Formula, Space group, Method, Result
ordered TaTe0.5S1.5, "Imm2, orthorhombic", r²SCAN+rVV10, interband contribution to ε2 at 0.5 eV 9.8; interband contribution to ε2 at 0.75 eV 11; interband contribution to ε2 at 1 eV 10; interband contribution to ε2 at 1.25 eV 5.2; interband contribution to ε2 at 1.5 eV 3.2; interband contribution to ε2 at 2 eV 1.9
Zn6As5, R-3c, r2SCAN, interband contribution to ε2 at 3 eV 23; interband contribution to ε2 at 5 eV 11
Pa2BeB10, "Pbam, orthorhombic", r2SCAN, interband contribution to ε2 at 0.5 eV 56; interband contribution to ε2 at 0.75 eV 32; interband contribution to ε2 at 1 eV 27; interband contribution to ε2 at 1.25 eV 23; interband contribution to ε2 at 1.5 eV 18; interband contribution to ε2 at 2 eV 11
La2YPt9, "R-3m, rhombohedral", r2SCAN, interband contribution to ε2 at 0.5 eV 90; interband contribution to ε2 at 0.75 eV 51; interband contribution to ε2 at 1 eV 30; interband contribution to ε2 at 1.25 eV 36; interband contribution to ε2 at 1.5 eV 34; interband contribution to ε2 at 2 eV 23
SrZnSi, "C2/m, monoclinic", r2SCAN, interband contribution to ε2 at 0.5 eV 13; interband contribution to ε2 at 0.75 eV 9.3; interband contribution to ε2 at 1 eV 12; interband contribution to ε2 at 1.25 eV 19; interband contribution to ε2 at 1.5 eV 20; interband contribution to ε2 at 2 eV 21
MgPd6Pt5, "Cmmm, orthorhombic", r2SCAN, interband contribution to ε2 at 0.5 eV 156; interband contribution to ε2 at 0.75 eV 81; interband contribution to ε2 at 1 eV 57; interband contribution to ε2 at 1.25 eV 44; interband contribution to ε2 at 1.5 eV 33; interband contribution to ε2 at 2 eV 19
AgSnNb2S4, P-3m1, r2SCAN, interband contribution to ε2 at 3 eV 10; interband contribution to ε2 at 5 eV 14
Sr2Pd3GaSn4, "P-4m2, tetragonal", r2SCAN, interband contribution to ε2 at 0.5 eV 81; interband contribution to ε2 at 0.75 eV 45; interband contribution to ε2 at 1 eV 32; interband contribution to ε2 at 1.25 eV 20; interband contribution to ε2 at 1.5 eV 18; interband contribution to ε2 at 2 eV 13
La2RuAl, "P63cm, hexagonal", r2SCAN, interband contribution to ε2 at 0.5 eV 55; interband contribution to ε2 at 0.75 eV 47; interband contribution to ε2 at 1 eV 34; interband contribution to ε2 at 1.25 eV 26; interband contribution to ε2 at 1.5 eV 23; interband contribution to ε2 at 2 eV 22
Sr2NiPd3As4, "P-4m2, tetragonal", r2SCAN, interband contribution to ε2 at 3 eV 5.8; interband contribution to ε2 at 5 eV 7.4
K3Ga2As2, "Immm, orthorhombic", r²SCAN+rVV10, interband contribution to ε2 at 0.5 eV 0.00; interband contribution to ε2 at 0.75 eV 0.01; interband contribution to ε2 at 1 eV 0.34; interband contribution to ε2 at 1.25 eV 1.8; interband contribution to ε2 at 1.5 eV 4.3; interband contribution to ε2 at 2 eV 4.0
Mg4ZrRh5, "P4/mmm, tetragonal", r2SCAN, interband contribution to ε2 at 0.5 eV 66; interband contribution to ε2 at 0.75 eV 41; interband contribution to ε2 at 1 eV 29; interband contribution to ε2 at 1.25 eV 17; interband contribution to ε2 at 1.5 eV 15; interband contribution to ε2 at 2 eV 14
Mg5TiPd6, Cmmm, r2SCAN, interband contribution to ε2 at 0.5 eV 89; interband contribution to ε2 at 0.75 eV 48; interband contribution to ε2 at 1 eV 31; interband contribution to ε2 at 1.25 eV 26; interband contribution to ε2 at 1.5 eV 25; interband contribution to ε2 at 2 eV 16
Y4RuPd3, "P4/mmm, tetragonal", r2SCAN, interband contribution to ε2 at 0.5 eV 43; interband contribution to ε2 at 0.75 eV 34; interband contribution to ε2 at 1 eV 32; interband contribution to ε2 at 1.25 eV 27; interband contribution to ε2 at 1.5 eV 17; interband contribution to ε2 at 2 eV 11
La2ScInO, "P4/mmm, tetragonal", r2SCAN, interband contribution to ε2 at 3 eV 9.6; interband contribution to ε2 at 5 eV 5.1
Sc3Cu2Zn, "P-3m1, trigonal", r2SCAN, interband contribution to ε2 at 0.5 eV 55; interband contribution to ε2 at 0.75 eV 19; interband contribution to ε2 at 1 eV 9.6; interband contribution to ε2 at 1.25 eV 11; interband contribution to ε2 at 1.5 eV 9.5; interband contribution to ε2 at 2 eV 9.0